Relaxed structures from a DFT study of interstitial H near the interface of Si3N4 on Si(111)

They can include metastable forms and reference structures, such as a clean host or a free molecule. Learned potentials proposed many of the starting structures, and made any amorphous part.

A periodic cell (H26N83Si172, charge -1), relaxed in r2SCAN:
281
Lattice="11.5491 0 0 0 13.3358 0 -0.9832 0.6514 26.3475" pbc="T T T"
Si 7.46 6.521 0.411
Si 1.625 3.423 0.489
Si 3.642 6.938 0.557
Si 11.238 0.339 0.74
Si 5.288 3.637 0.703
Si 1.813 10.23 0.671
Si 5.702 10.228 0.725
Si 3.51 0.237 0.789
Si 9.365 3.414 0.989
Si 9.331 10.287 0.954
Si 7.503 0.227 1.161
Si 1.735 5.692 1.245
Si 7.498 8.876 1.388
Si 5.479 5.798 1.519
Si 3.703 9.118 1.458
Si 11.36 9.182 1.459
Si 1.598 12.441 1.503
Si 3.499 2.434 1.586
Si 7.277 2.524 1.616
Si 9.325 5.691 1.595
Si 5.481 12.438 1.553
Si 11.343 2.443 1.718
Si 11.339 6.871 1.75
Si 9.442 12.463 1.824
Si 1.671 5.736 3.678
Si 7.476 9.007 3.798
Si 3.658 9.085 3.823
Si 11.354 9.13 3.835
Si 3.572 2.448 3.937
Si 9.32 5.725 3.929
Si 5.512 5.772 3.898
Si 1.648 12.443 3.883
Si 5.499 12.443 3.897
Si 11.314 2.421 4.031
Si 7.386 2.462 3.958
Si 9.441 12.436 4.107
Si 1.714 7.947 4.55
Si 11.31 4.673 4.639
Si 9.426 7.97 4.613
Si 3.588 11.302 4.612
Si 7.439 11.278 4.602
Si 1.686 1.303 4.747
Si 5.491 1.322 4.713
Si 3.568 4.67 4.687
Si 5.547 7.981 4.672
Si 9.334 1.347 4.752
Si 7.401 4.651 4.753
Si 11.355 11.308 4.781
Si 1.719 7.936 6.941
Si -0.245 4.628 7.008
Si 5.53 7.976 7.028
Si 9.391 7.962 6.978
Si 3.603 11.297 6.957
Si 7.427 11.3 6.978
Si 1.69 1.303 7.095
Si 5.524 1.314 7.066
Si 9.348 1.316 7.103
Si 3.624 4.616 7.054
Si 7.438 4.634 7.087
Si -0.219 11.334 7.095
Si 1.703 10.168 7.731
Si 9.366 10.196 7.717
Si -0.22 6.847 7.752
Si 3.622 6.83 7.816
Si 7.449 6.865 7.8
Si 5.51 10.206 7.799
Si 3.62 13.492 7.8
Si -0.252 0.229 7.88
Si 1.668 3.542 7.854
Si 5.544 3.525 7.906
Si 9.369 3.529 7.872
Si 7.417 13.511 7.868
Si 1.703 10.194 10.05
Si 9.359 10.189 10.038
Si -0.22 6.829 10.1
Si 7.425 6.843 10.147
Si 3.64 13.475 10.133
Si 1.653 3.534 10.229
Si 9.354 3.493 10.248
Si 3.641 6.798 10.18
Si 5.506 10.2 10.163
Si -0.247 13.581 10.24
Si 5.579 3.513 10.278
Si 7.41 13.496 10.262
Si -0.241 9.087 10.713
Si 3.612 2.366 10.838
Si 3.57 9.037 10.845
Si 7.453 9.077 10.845
Si 9.367 5.753 10.873
Si 1.701 12.409 10.882
Si 9.381 12.377 10.885
Si 1.693 5.768 11.012
Si -0.272 2.466 11.136
Si 5.559 5.733 11.12
Si 5.482 12.371 11.115
Si 7.457 2.355 11.178
Si -0.271 9.083 13
Si 3.596 2.347 13.128
Si 9.361 5.811 13.191
Si 3.483 9.049 13.155
Si 7.401 9.085 13.161
Si 9.385 12.348 13.205
Si 1.675 12.454 13.214
Si 1.776 5.809 13.402
Si 7.472 2.307 13.645
Si -0.3 2.582 13.563
Si 5.597 5.734 13.561
Si 5.406 12.319 13.555
Si 9.369 8.052 13.874
Si -0.196 11.254 13.886
Si 1.655 1.363 14.031
Si 5.439 8.089 14.007
Si 7.455 11.249 14.027
Si 3.641 4.476 14.082
Si 1.533 8.064 14.076
Si -0.252 5.038 14.21
Si 3.39 11.126 14.176
Si 9.535 1.069 14.294
Si 5.31 1.211 14.332
Si 7.639 4.657 14.336
H 7.643 11.043 15.496
N 9.683 8.228 15.592
N 5.389 8.698 15.629
N 0.151 11.223 15.628
N 1.935 1.442 15.743
N 3.52 3.862 15.682
H 7.08 2.121 15.776
N -0.545 5.872 15.831
N 1.039 8.431 15.801
N 2.998 10.456 15.818
N 9.847 13.581 15.852
N 8.095 4.802 16.034
H 9.369 9.117 15.97
N 4.764 1.22 16.065
H 6.144 8.361 16.224
Si 3.326 2.228 16.308
Si -0.423 7.617 16.314
Si 1.329 10.107 16.325
H 1.522 0.76 16.383
Si 9.721 5 16.644
Si 4.296 9.567 16.626
H -0.301 3.162 16.657
Si -0.587 12.394 16.658
N 7.148 2.229 16.788
N 10.272 3.373 16.835
Si 7.101 3.923 17.241
Si 8.754 13.344 17.18
Si 4.022 4.38 17.263
N 7.032 12.996 17.256
Si 5.934 1.137 17.366
N 5.628 4.601 17.488
H 3.222 7.62 17.5
H 8.199 7.848 17.529
H 1.996 5.424 17.646
N 9.661 11.89 17.646
H 3.508 12.42 17.58
N 5.21 10.562 17.677
N 0.639 13.049 17.742
N 3.649 8.498 17.787
N 3.244 2.862 17.886
N 2.937 5.524 18.009
N 10.841 8.149 18.045
N 0.993 10.396 18.025
Si 6.605 11.491 18.033
H 0.303 0.553 18.209
N 9.578 5.791 18.17
Si 9.637 2.691 18.262
N 9.371 1.02 18.419
Si 9.281 7.417 18.404
N 7.844 10.346 18.52
N 3.214 12.153 18.515
N 8.162 3.587 18.619
Si 1.548 11.931 18.719
N 5.123 1.417 19.009
H 10.023 5.336 18.96
Si 0.086 9.331 19.039
H 0.145 3.488 19.134
Si 9.239 11.201 19.123
Si 4.447 11.144 19.178
N 6.128 8.1 19.35
Si 4.436 8.365 19.291
Si 3.749 2.535 19.444
N -0.597 2.854 19.402
H 7.325 1.054 19.537
N 5.881 12.055 19.479
Si 3.078 5.561 19.72
Si 7.341 9.241 19.672
Si 8.686 0.646 19.931
H 1.63 1.703 19.92
N 8.475 7.765 19.99
N 10.346 10.159 19.995
N 3.714 7.104 20.134
N 4.053 4.141 20.25
Si 7.77 4.146 20.151
Si 5.576 13.57 20.169
N 6.596 5.394 20.27
N 4.124 9.797 20.261
N 8.588 12.31 20.299
N 1.178 8.986 20.355
N 2.435 1.95 20.491
N 1.524 6.089 20.484
Si 6.824 6.994 20.451
N 1.5 11.954 20.452
Si 2.201 7.666 20.811
H 9.074 7.872 20.818
N 9.268 4.469 20.898
Si 10.374 3.123 20.977
N 9.171 1.784 21.146
N 6.753 3.208 21.21
Si 5.491 4.391 21.206
N 7.188 9.927 21.206
N 4.364 12.947 21.268
Si 1.352 10.473 21.382
N 6.571 0.63 21.564
Si 2.764 12.494 21.631
N 0.322 3.885 21.748
Si 7.73 11.54 21.709
Si 0.632 5.549 21.826
Si 10.204 10.117 21.773
Si 7.607 1.943 21.962
Si 3.761 9.62 22.034
N 6.519 7.345 22.118
Si 2.071 1.942 22.208
N 10.669 6.216 22.35
N 2.739 10.912 22.34
N 2.729 8.22 22.362
Si 9.406 5.018 22.476
Si 6.594 8.963 22.537
N 0.137 10.435 22.524
N 9.109 11.172 22.602
Si 5.485 13.127 22.574
N 9.587 8.704 22.692
N 5.149 4.981 22.837
N 2.42 13.659 22.782
N 6.518 11.873 23.004
H 2.531 5.402 23.099
N 5.07 9.53 23.067
N 0.605 1.93 23.194
N 3.334 2.683 23.235
N 7.989 5.415 23.245
N 1.625 5.848 23.243
N 9.959 3.632 23.401
Si 6.427 6.094 23.351
Si 0.11 3.544 23.478
Si 10.468 7.45 23.514
N 7.82 1.892 23.655
Si 1.946 7.506 23.749
Si 8.9 9.902 23.78
Si 3.299 1.072 24.035
Si 4.384 3.851 23.989
N 4.967 13.907 24.012
N 0.396 8.169 24.063
N 7.282 9.516 24.069
Si 5.939 10.638 24.072
Si 0.171 9.904 24.183
Si 6.364 1.53 24.558
Si 9.131 2.665 24.577
N 5.605 2.99 24.848
Si 0.593 1.729 24.905
Si 8.317 5.633 24.922
N 9.66 6.721 24.875
H 3.873 7.973 24.915
N 10.155 10.093 24.906
H 2.02 11.133 24.957
N 6.72 6.43 25.105
N 2.938 7.644 25.144
N 0.639 3.506 25.158
H 6.279 3.665 25.208
H 4.961 12.254 25.213
H 3.36 5.566 25.306
N 1.121 10.789 25.272
N 2.171 1.014 25.393
N 10.358 1.479 25.35
N 3.871 4.694 25.379
H 10.111 10.982 25.385
N 5.06 11.251 25.376
N 8.511 4.006 25.582
H 7.679 13.346 25.622
H 10.11 6.969 25.755
N 7.074 0.783 25.87
H 8.185 11.299 25.851

A periodic cell (H26N83Si172, charge -1), relaxed in r2SCAN:
281
Lattice="11.5491 0 0 0 13.3358 0 -0.9832 0.6514 26.3475" pbc="T T T"
Si 11.113 6.405 0.377
Si 7.442 6.515 0.423
Si 1.62 3.383 0.499
Si 3.601 6.958 0.558
Si 11.228 0.331 0.748
Si 5.269 3.658 0.71
Si 5.719 10.208 0.726
Si 1.877 10.308 0.663
Si 3.526 0.245 0.79
H 11.124 7.949 0.78
Si 9.305 3.332 1.003
Si 9.321 10.361 0.974
Si 7.457 0.216 1.168
Si 1.673 5.669 1.176
Si 7.535 8.865 1.367
Si 5.45 5.818 1.514
Si 3.711 9.128 1.454
Si 1.609 12.476 1.512
Si 3.511 2.425 1.58
Si 7.217 2.488 1.61
Si 9.282 5.592 1.571
Si 11.421 9.504 1.56
Si 5.469 12.406 1.556
Si 11.324 2.431 1.719
Si 9.415 12.51 1.845
Si 1.673 5.724 3.659
Si 7.473 9.014 3.78
Si 3.649 9.09 3.813
Si 3.566 2.426 3.921
Si 7.384 2.463 3.947
Si 9.374 5.75 3.907
Si 5.526 5.791 3.878
Si 11.36 9.142 3.865
Si 1.639 12.433 3.881
Si 5.488 12.437 3.896
Si 11.311 2.41 4.029
Si 9.418 12.445 4.118
Si 1.717 7.932 4.538
Si 3.582 4.661 4.618
Si 11.328 4.659 4.642
Si 9.422 7.984 4.616
Si 3.58 11.302 4.616
Si 7.426 11.277 4.602
Si 5.491 1.316 4.709
Si 7.436 4.673 4.696
Si 5.545 7.996 4.663
Si 1.685 1.294 4.751
Si 9.331 1.355 4.758
Si 11.333 11.303 4.762
Si 1.71 7.939 6.931
Si -0.242 4.642 7.01
Si 3.602 4.636 7.009
Si 7.454 4.654 7.043
Si 5.532 7.988 7.02
Si 9.393 7.973 6.981
Si 3.602 11.303 6.958
Si 7.422 11.303 6.975
Si 1.69 1.31 7.096
Si 5.521 1.315 7.057
Si 9.346 1.324 7.106
Si -0.224 11.338 7.083
Si -0.22 6.857 7.75
Si 1.701 10.176 7.722
Si 9.363 10.204 7.714
Si 1.668 3.546 7.843
Si 5.545 3.542 7.848
Si 3.622 6.84 7.796
Si 7.451 6.875 7.786
Si 5.509 10.211 7.798
Si 3.618 13.496 7.796
Si -0.25 0.238 7.875
Si 9.369 3.537 7.862
Si 7.417 13.515 7.863
Si 1.702 10.195 10.043
Si 9.36 10.195 10.036
Si -0.219 6.835 10.1
Si 7.429 6.848 10.136
Si 3.64 13.479 10.129
Si 1.658 3.54 10.222
Si 5.58 3.528 10.236
Si 9.356 3.5 10.239
Si 3.642 6.803 10.165
Si 5.506 10.204 10.161
Si -0.246 13.584 10.233
Si 7.41 13.5 10.258
Si -0.241 9.092 10.712
Si 3.621 2.376 10.824
Si 3.571 9.039 10.838
Si 7.455 9.081 10.84
Si 9.368 5.758 10.871
Si 1.701 12.41 10.875
Si 9.382 12.383 10.883
Si 1.696 5.774 11.006
Si -0.27 2.47 11.126
Si 5.561 5.736 11.103
Si 5.482 12.376 11.111
Si 7.455 2.364 11.158
Si -0.269 9.082 12.999
Si 3.608 2.352 13.12
Si 9.364 5.81 13.19
Si 3.484 9.046 13.15
Si 7.404 9.084 13.158
Si 9.389 12.346 13.204
Si 1.679 12.451 13.211
Si 1.781 5.807 13.397
Si 7.475 2.309 13.637
Si -0.293 2.579 13.558
Si 5.601 5.734 13.55
Si 5.409 12.318 13.552
Si 9.37 8.05 13.874
Si -0.193 11.252 13.886
Si 1.665 1.364 14.021
Si 5.441 8.088 14.001
Si 7.458 11.248 14.024
Si 3.646 4.477 14.083
Si 1.534 8.061 14.075
Si -0.247 5.033 14.204
Si 3.392 11.122 14.176
Si 9.54 1.065 14.295
Si 5.316 1.212 14.329
Si 7.642 4.657 14.337
H 7.645 11.043 15.494
N 9.684 8.222 15.594
N 5.386 8.686 15.628
N 0.152 11.217 15.63
N 1.945 1.446 15.735
N 3.528 3.868 15.686
H 7.093 2.127 15.784
N -0.54 5.865 15.827
N 1.04 8.424 15.802
N 3 10.45 15.819
N 9.85 13.575 15.857
N 8.096 4.8 16.038
H 9.373 9.113 15.971
N 4.771 1.222 16.064
H 6.137 8.341 16.223
Si 3.334 2.231 16.306
Si -0.422 7.609 16.314
Si 1.329 10.1 16.326
H 1.535 0.758 16.371
Si 9.724 4.995 16.64
Si 4.299 9.56 16.628
H -0.302 3.15 16.653
Si -0.583 12.389 16.662
N 7.153 2.231 16.797
N 10.276 3.37 16.846
Si 8.761 13.342 17.19
Si 7.104 3.924 17.253
Si 4.025 4.381 17.271
N 7.04 12.994 17.261
Si 5.939 1.136 17.367
N 5.63 4.602 17.501
H 3.221 7.617 17.506
H 8.191 7.835 17.533
H 3.508 12.417 17.585
H 1.993 5.416 17.658
N 5.215 10.557 17.678
N 9.669 11.888 17.661
N 0.647 13.044 17.74
N 3.654 8.493 17.792
N 3.249 2.86 17.887
N 2.932 5.517 18.027
N 10.841 8.141 18.049
N 0.991 10.389 18.028
Si 6.61 11.488 18.034
H 0.312 0.549 18.206
N 9.585 5.785 18.168
Si 9.642 2.693 18.276
N 9.379 1.02 18.428
Si 9.28 7.41 18.404
N 7.848 10.342 18.528
N 3.215 12.145 18.519
N 8.167 3.588 18.634
Si 1.549 11.922 18.721
H 10.092 5.352 18.932
N 5.125 1.413 19.009
Si 0.086 9.323 19.043
H 0.159 3.479 19.149
Si 9.244 11.195 19.137
Si 4.452 11.14 19.18
Si 4.434 8.36 19.299
Si 3.75 2.533 19.447
N -0.596 2.862 19.421
N 6.127 8.096 19.363
H 7.33 1.048 19.54
N 5.886 12.051 19.479
Si 3.072 5.555 19.737
Si 7.342 9.236 19.678
Si 8.69 0.645 19.94
H 1.642 1.666 19.922
N 8.476 7.757 19.994
N 10.343 10.138 20.011
N 3.707 7.1 20.144
Si 7.782 4.153 20.166
Si 5.575 13.566 20.167
N 4.055 4.136 20.261
N 6.599 5.393 20.28
N 4.126 9.795 20.265
N 8.595 12.307 20.313
N 1.18 8.979 20.358
N 2.434 1.951 20.493
N 1.519 6.082 20.519
Si 6.826 6.993 20.463
N 1.495 11.947 20.455
Si 2.198 7.662 20.826
H 9.079 7.857 20.819
N 9.28 4.485 20.921
Si 10.375 3.127 20.994
N 9.169 1.789 21.153
N 6.764 3.214 21.225
Si 5.495 4.389 21.215
N 7.197 9.918 21.215
N 4.365 12.934 21.265
Si 1.351 10.466 21.387
N 6.562 0.636 21.561
Si 2.764 12.491 21.629
Si 7.742 11.528 21.718
N 0.33 3.881 21.781
Si 10.207 10.077 21.793
Si 0.65 5.545 21.883
Si 7.604 1.938 21.97
Si 3.764 9.625 22.037
N 6.526 7.34 22.133
Si 2.063 1.94 22.21
N 2.738 10.912 22.344
N 2.727 8.231 22.372
Si 9.412 5.007 22.51
N 10.69 6.189 22.465
Si 6.599 8.959 22.549
N 0.142 10.403 22.535
N 9.118 11.145 22.608
Si 5.486 13.122 22.571
N 5.156 4.979 22.848
N 9.594 8.67 22.755
N 2.42 13.656 22.777
N 6.529 11.875 23.004
H 2.582 5.446 23.1
N 5.075 9.534 23.068
N 0.591 1.899 23.198
N 3.323 2.681 23.241
N 8.007 5.429 23.281
N 1.666 5.861 23.271
N 9.945 3.604 23.416
Si 6.435 6.091 23.368
Si 0.095 3.507 23.496
Si 10.478 7.435 23.619
N 7.81 1.869 23.663
Si 1.964 7.52 23.768
Si 8.903 9.898 23.804
Si 3.296 1.065 24.034
Si 4.377 3.846 23.996
N 4.96 13.897 24.008
N 0.412 8.171 24.127
N 7.281 9.519 24.085
Si 5.941 10.643 24.074
Si 0.175 9.912 24.204
Si 6.352 1.519 24.564
Si 9.116 2.636 24.588
N 5.596 2.982 24.849
Si 0.586 1.694 24.91
N 10.159 10.093 24.925
H 1.993 11.22 24.907
Si 8.318 5.618 24.963
N 9.688 6.719 25.041
H 3.896 7.972 24.95
N 6.725 6.43 25.123
N 0.635 3.476 25.166
H 6.27 3.652 25.216
N 2.953 7.657 25.159
H 4.951 12.252 25.219
H 3.348 5.566 25.301
N 1.124 10.836 25.261
N 2.171 0.994 25.393
N 10.346 1.455 25.354
N 3.863 4.697 25.38
H 10.11 10.968 25.43
N 5.061 11.249 25.378
N 8.494 3.978 25.594
H 7.656 13.333 25.644
N 7.053 0.775 25.882
H 8.231 11.363 25.864

A periodic cell (H26N83Si172, net moment 1 μB), relaxed in r2SCAN:
281
Lattice="11.5491 0 0 0 13.3358 0 -0.9832 0.6514 26.3475" pbc="T T T"
Si 7.467 6.529 0.399
Si 1.619 3.422 0.503
Si 3.643 6.951 0.564
Si 11.241 0.34 0.733
Si 5.291 3.636 0.693
Si 1.828 10.232 0.666
Si 5.71 10.241 0.721
Si 3.512 0.239 0.784
Si 9.372 3.416 0.992
Si 9.326 10.293 0.962
Si 7.509 0.236 1.151
Si 1.741 5.698 1.304
Si 11.305 6.905 1.367
Si 7.498 8.879 1.388
Si 5.485 5.796 1.512
Si 3.714 9.128 1.46
Si 11.368 9.214 1.49
Si 1.6 12.442 1.5
Si 3.504 2.436 1.587
Si 7.278 2.53 1.617
Si 9.324 5.697 1.61
Si 5.486 12.448 1.553
Si 11.342 2.438 1.725
Si 9.443 12.475 1.824
Si 1.724 5.707 3.748
Si 7.472 9.013 3.798
Si 3.661 9.085 3.824
Si 3.578 2.432 3.935
Si 9.338 5.735 3.95
Si 5.533 5.78 3.891
Si 11.356 9.134 3.871
Si 1.652 12.438 3.88
Si 5.503 12.442 3.896
Si 11.318 2.417 4.035
Si 7.394 2.46 3.958
Si 9.438 12.438 4.106
Si 1.723 7.944 4.571
Si 9.414 7.981 4.639
Si 3.59 11.303 4.619
Si 7.437 11.28 4.61
Si 5.499 1.317 4.723
Si 3.613 4.646 4.697
Si 11.324 4.664 4.661
Si 5.548 7.985 4.682
Si 1.688 1.298 4.756
Si 9.338 1.349 4.764
Si 7.416 4.655 4.754
Si 11.352 11.314 4.784
Si -0.245 4.634 7.027
Si 1.715 7.937 6.958
Si 5.531 7.98 7.037
Si 9.39 7.966 7.001
Si 3.605 11.3 6.963
Si 7.426 11.302 6.985
Si 1.692 1.302 7.103
Si 5.525 1.313 7.073
Si 9.347 1.316 7.112
Si 3.622 4.621 7.068
Si 7.446 4.641 7.09
Si -0.22 11.331 7.1
Si 1.706 10.173 7.739
Si 9.363 10.201 7.729
Si 3.623 6.835 7.825
Si -0.222 6.851 7.768
Si 7.447 6.868 7.811
Si 5.51 10.209 7.808
Si 3.622 13.493 7.808
Si -0.252 0.23 7.886
Si 1.667 3.539 7.862
Si 5.549 3.526 7.904
Si 9.369 3.528 7.882
Si 7.417 13.512 7.877
Si 9.357 10.192 10.049
Si -0.222 6.832 10.114
Si 1.702 10.194 10.058
Si 3.639 13.475 10.14
Si 1.652 3.535 10.237
Si 3.639 6.802 10.189
Si 7.423 6.846 10.157
Si 5.505 10.203 10.171
Si -0.248 13.58 10.246
Si 5.578 3.518 10.279
Si 9.353 3.495 10.256
Si 7.408 13.497 10.27
Si -0.243 9.09 10.721
Si 3.613 2.368 10.838
Si 9.364 5.755 10.88
Si 3.569 9.039 10.852
Si 7.451 9.08 10.853
Si 1.7 12.409 10.887
Si 9.379 12.38 10.893
Si 1.691 5.77 11.02
Si -0.273 2.466 11.141
Si 5.557 5.736 11.126
Si 5.481 12.373 11.123
Si 7.455 2.357 11.18
Si -0.273 9.085 13.007
Si 3.595 2.348 13.129
Si 9.358 5.813 13.196
Si 3.481 9.051 13.162
Si 7.399 9.087 13.169
Si 9.383 12.349 13.212
Si 1.673 12.454 13.219
Si 1.776 5.811 13.407
Si 7.469 2.309 13.647
Si -0.301 2.584 13.567
Si 5.594 5.737 13.566
Si 5.404 12.319 13.562
Si 9.366 8.054 13.879
Si -0.198 11.256 13.89
Si 1.653 1.364 14.031
Si 5.436 8.091 14.012
Si 7.454 11.251 14.033
Si 3.638 4.476 14.083
Si 1.531 8.066 14.081
Si -0.253 5.04 14.21
Si 3.389 11.128 14.182
Si 9.533 1.072 14.296
Si 5.307 1.212 14.334
Si 7.635 4.659 14.335
H 7.642 11.045 15.501
N 9.682 8.229 15.595
N 5.387 8.697 15.634
N 0.151 11.225 15.63
N 1.932 1.44 15.741
N 3.517 3.86 15.68
H 7.072 2.119 15.773
N -0.547 5.872 15.828
N 1.037 8.431 15.804
N 2.997 10.457 15.821
N 9.844 13.58 15.851
N 8.089 4.805 16.031
H 9.367 9.118 15.975
N 4.761 1.219 16.065
H 6.139 8.357 16.23
Si 3.323 2.226 16.308
Si -0.424 7.616 16.317
Si 1.327 10.108 16.328
H 1.52 0.757 16.381
H -0.307 3.163 16.649
Si 9.716 5.001 16.639
Si 4.293 9.567 16.631
Si -0.588 12.396 16.66
N 7.145 2.228 16.784
N 10.264 3.371 16.819
Si 7.096 3.923 17.237
Si 8.749 13.34 17.178
Si 4.019 4.38 17.26
N 7.028 12.994 17.258
Si 5.931 1.136 17.366
N 5.625 4.601 17.487
H 3.22 7.619 17.503
H 8.194 7.844 17.527
H 1.996 5.431 17.643
N 9.659 11.888 17.645
H 3.506 12.423 17.588
N 5.206 10.561 17.683
N 0.637 13.05 17.745
N 3.643 8.499 17.79
N 3.241 2.862 17.885
N 2.939 5.527 18.005
N 10.839 8.147 18.048
N 0.991 10.396 18.028
Si 6.601 11.491 18.036
H 0.304 0.557 18.209
Si 9.63 2.688 18.248
N 9.576 5.789 18.166
N 9.367 1.019 18.413
Si 9.278 7.415 18.401
N 7.842 10.346 18.52
N 3.211 12.154 18.522
N 8.158 3.585 18.612
Si 1.545 11.932 18.722
H 10.045 5.341 18.945
N 5.122 1.416 19.01
Si 0.084 9.33 19.04
H 0.149 3.482 19.11
Si 9.237 11.201 19.121
Si 4.444 11.144 19.183
N 6.126 8.102 19.349
Si 4.434 8.366 19.292
Si 3.748 2.534 19.442
N -0.598 2.854 19.382
H 7.326 1.056 19.542
N 5.879 12.053 19.485
Si 3.081 5.562 19.714
Si 7.339 9.242 19.672
Si 8.688 0.645 19.928
H 1.629 1.699 19.921
N 8.472 7.765 19.987
N 10.343 10.159 19.996
Si 7.765 4.144 20.143
N 3.715 7.103 20.137
N 4.05 4.14 20.247
Si 5.574 13.57 20.17
N 6.593 5.394 20.269
N 4.121 9.795 20.267
N 8.588 12.31 20.299
Si 6.822 6.995 20.445
N 1.176 8.985 20.358
N 2.434 1.95 20.492
N 1.525 6.089 20.472
N 1.497 11.954 20.457
Si 2.2 7.665 20.808
H 9.074 7.866 20.813
N 9.263 4.459 20.892
Si 10.375 3.122 20.953
N 9.176 1.783 21.144
N 6.749 3.205 21.204
Si 5.488 4.389 21.2
N 7.187 9.928 21.207
N 4.362 12.95 21.273
Si 1.348 10.473 21.383
N 6.573 0.628 21.567
Si 2.762 12.493 21.634
N 0.309 3.884 21.735
Si 7.726 11.544 21.707
Si 0.619 5.548 21.797
Si 10.198 10.123 21.77
Si 7.611 1.944 21.955
Si 3.755 9.615 22.038
N 6.518 7.348 22.116
Si 2.074 1.943 22.206
N 10.658 6.229 22.305
N 2.734 10.908 22.346
N 2.722 8.21 22.367
Si 9.404 5.019 22.465
Si 6.592 8.964 22.536
N 0.131 10.429 22.526
N 9.106 11.177 22.605
Si 5.485 13.127 22.576
N 9.575 8.709 22.695
N 5.143 4.982 22.834
N 2.415 13.659 22.786
N 6.515 11.872 23.006
H 2.497 5.375 23.104
N 5.065 9.525 23.072
N 0.615 1.954 23.201
N 3.338 2.684 23.234
N 7.974 5.4 23.228
N 1.595 5.833 23.236
Si 6.421 6.094 23.337
N 9.967 3.659 23.421
Si 0.119 3.569 23.478
Si 10.462 7.45 23.481
N 7.825 1.904 23.652
Si 1.931 7.493 23.744
Si 8.895 9.908 23.781
Si 3.302 1.075 24.033
Si 4.386 3.851 23.985
N 4.969 13.909 24.015
N 0.382 8.159 24.065
N 7.279 9.518 24.074
Si 5.935 10.637 24.069
Si 0.163 9.897 24.18
Si 6.368 1.537 24.551
Si 9.137 2.672 24.572
N 9.673 6.673 24.835
Si 0.6 1.746 24.907
N 5.606 2.994 24.853
Si 8.312 5.612 24.897
H 3.857 7.932 24.915
N 10.151 10.101 24.912
H 2.014 11.127 24.945
N 6.73 6.43 25.102
N 0.645 3.523 25.172
H 6.283 3.67 25.205
N 2.917 7.62 25.15
H 4.96 12.26 25.205
H 3.363 5.572 25.301
N 1.121 10.776 25.271
N 2.174 1.023 25.395
N 10.365 1.49 25.351
N 3.869 4.696 25.376
H 10.115 11.008 25.358
N 5.064 11.258 25.377
N 8.508 4.006 25.589
H 7.685 13.351 25.614
H 10.277 6.735 25.653
N 7.082 0.789 25.864
H 8.205 11.3 25.86
